Calculated properties

According to rev-vdW-DF2, the saddle point for O migration into the Si-terminated (10-12) surface of TaSi<sub>2</sub> (θ_O = 4.9 nm⁻² (5 atoms/cell), least-bound adatom between its lowest on-surface minimum and its lowest subsurface minimum at depth ≤ 2.15 Å, rest of the adlayer still adsorbed) (remark: the saddle leads to a state with a displaced host atom) has a largest atomic displacement in the host lattice caused by all the cell's oxygen atoms together of 1.08 Å and a host-lattice strain energy per cell due to all O atoms of 3.22 eV.

At the harmonic transition-state theory on r²SCAN+rVV10//rev-vdW-DF2 level, SiI<sub>3</sub>N(CH<sub>3</sub>)<sub>2</sub>(ads) → SiI<sub>2</sub>N(CH<sub>3</sub>)<sub>2</sub>(ads) + I(ads) on Si-terminated C54-phase TiSi<sub>2</sub>(111) (remark: the same calculation in rev-vdW-DF2 missed its lab check on barriers) shows a log10 of the forward rate constant in s⁻¹ at 200 °C of 8.1, a log10 of the forward rate constant in s⁻¹ at 300 °C of 8.8, a log10 of the forward rate constant in s⁻¹ at 400 °C of 9.3, a log₁₀(k_−1/s⁻¹), reverse step, per site with θ = 1 for each reacting adsorbate, T = 300 °C of -1.7 and a log10 of the reactive uptake coefficient per gas-surface collision at T = 300 °C of -2.4.

According to DFT-PBEsol, Be-Ti co-doped wurtzite GaN with 16.7% Be and 16.7% Ti on the cation sites (fully relaxed, single Ga<sub>32</sub>Be<sub>8</sub>Ti<sub>8</sub>N<sub>48</sub> SQS, single domain) (remark: not checked against measurements) has a stress-form piezoelectric constant (e33) of 1.26 C/m², a stress-form piezoelectric constant (e31) of -0.34 C/m², a stress-form piezoelectric constant (e15) of -0.15 C/m² and an effective thin-film piezoelectric coefficient e<sub>31</sub>,f of -0.80 C/m².

At the LAK on r²SCAN geometries level, an O atom (bonded to 1 In, 1 Ga and 1 Zn at 1.89 to 2.08 Å) in amorphous mixed oxide of indium, gallium and zinc in the atomic proportions 4:2:3 (undefected host, quenched structure no. 1) (remark: such values missed their lab check; a learned potential made the glass) shows a ¹⁷O NMR quadrupolar coupling parameter C_Q of -1.99 MHz.

According to DFT-r2SCAN, fluorine substituting for oxygen in amorphous indium gallium zinc oxide (In:Ga:Zn = 1:3:2) (charge -1, as a fluoride ion, with two electrons trapped near it, with F bonded to Ga at 1.89 Å, Ga at 2.30 Å) (remark: a learned potential made the glass; the ion has left its site, so it's more like an interstitial near a neutral vacancy) has a highest defect-mode frequency in the harmonic, fixed-host approximation of 442 cm^-1 and a Bader charge of that F of -0.80 e.

According to r²SCAN+rVV10, Ti(NMe2)4 adsorbed on bare amorphous InGaZnO4 (adsorbed without dissociation, 0.86/nm²) (remark: one small patch, and a learned potential made the glass; at best metastable, as a reacted form is lower in r2SCAN+rVV10) has a total Bader charge summed over the adsorbate atoms, net of nuclear charge of 0.23 e and a vacuum level shift ΔE<sub>vac</sub> due to adsorption of -1.47 eV.

At the HSE06 on r²SCAN geometries level, an O atom (bonded to 1 In, 2 Ga and 1 Zn; 2.68 Å from the defect) at interstitial H (charge +1; as a hydroxyl; nearest metals Ga at 2.4 Å, In at 2.7 Å, In at 2.7 Å, Ga at 2.9 Å and Ga at 3.1 Å) in amorphous mixed oxide of indium, gallium and zinc in the atomic proportions 4:1:1 (remark: such values missed their lab check; a learned potential made the glass) shows a ¹⁷O NMR quadrupolar coupling parameter C_Q of 4.54 MHz.

At the ωB97M-V//ωB97X-D3(BJ) level, gaseous SbHPh (name: hydrido(phenyl)antimony) (remark: not checked against measurements) shows an ionization energy (adiabatic) of 7.45 eV.